First-principles data

Sr2NiPdP2 (space group P-6m2) by DFT-r2SCAN -> Drude plasma frequency 4.49 eV, √⟨v_F²⟩ 5.39 ×10⁵ m/s, bulk resistivity × electron mean free path 16.1 ×10⁻¹⁶ Ω m², ω_p,min 0.49 eV, highest plasma frequency ω_p in any direction 5.49 eV, ρ × λ (best axis) 10.9 ×10⁻¹⁶ Ω m²
NiVSe3 (space group #40) by r2SCAN+rVV10 -> Drude plasma frequency 2.10 eV, √⟨v_F²⟩ 2.36 ×10⁵ m/s, bulk resistivity × electron mean free path 28.6 ×10⁻¹⁶ Ω m², ω_p,min 1.00 eV, highest plasma frequency ω_p in any direction 2.80 eV, ρ × λ (best axis) 17.4 ×10⁻¹⁶ Ω m²
LaGe (space group #63) by DFT-r2SCAN -> Drude plasma frequency 2.95 eV, √⟨v_F²⟩ 4.09 ×10⁵ m/s, bulk resistivity × electron mean free path 24.0 ×10⁻¹⁶ Ω m², ω_p,min 2.06 eV, highest plasma frequency ω_p in any direction 4.05 eV, ρ × λ (best axis) 13.0 ×10⁻¹⁶ Ω m²
Gd2B3C2 (space group #65) by DFT-r2SCAN -> Drude plasma frequency 3.57 eV, √⟨v_F²⟩ 5.18 ×10⁵ m/s, bulk resistivity × electron mean free path 21.9 ×10⁻¹⁶ Ω m², ω_p,min 3.28 eV, highest plasma frequency ω_p in any direction 3.80 eV, ρ × λ (best axis) 19.1 ×10⁻¹⁶ Ω m²
Au3Sb (space group #221) by DFT-r2SCAN -> Drude plasma frequency 7.00 eV, √⟨v_F²⟩ 10.9 ×10⁵ m/s, bulk resistivity × electron mean free path 11.3 ×10⁻¹⁶ Ω m²
jacutingaite (HgPt2Se3) by DFT-r2SCAN -> Drude plasma frequency 1.76 eV, √⟨v_F²⟩ 4.63 ×10⁵ m/s, bulk resistivity × electron mean free path 82.8 ×10⁻¹⁶ Ω m², ω_p,min 1.38 eV, highest plasma frequency ω_p in any direction 1.92 eV, ρ × λ (best axis) 71.5 ×10⁻¹⁶ Ω m²
Nb4InGeC2 (space group #187) by DFT-r2SCAN -> Drude plasma frequency 3.86 eV, √⟨v_F²⟩ 4.67 ×10⁵ m/s, bulk resistivity × electron mean free path 16.7 ×10⁻¹⁶ Ω m², ω_p,min 2.59 eV, highest plasma frequency ω_p in any direction 4.35 eV, ρ × λ (best axis) 13.3 ×10⁻¹⁶ Ω m²
FeCrTe4 (space group P2/m) by r2SCAN+rVV10 -> Drude plasma frequency 2.81 eV, √⟨v_F²⟩ 4.38 ×10⁵ m/s, bulk resistivity × electron mean free path 29.0 ×10⁻¹⁶ Ω m², ω_p,min 1.96 eV, highest plasma frequency ω_p in any direction 3.41 eV, ρ × λ (best axis) 19.9 ×10⁻¹⁶ Ω m²